r²SCAN predicts that the (01-12) surface of CuCrO2 (R-3m) has a surface formation energy of 1.2 J m⁻².